* TiZr2Te2 (Cmcm, orthorhombic): optB88-vdW (remark: doubtful: it includes the strain energy of another functional's geometry) enthalpy of mixing ΔH_mix from the I4/mmm end members Zr3Te2 and Ti3Te2 31.55 meV atom⁻¹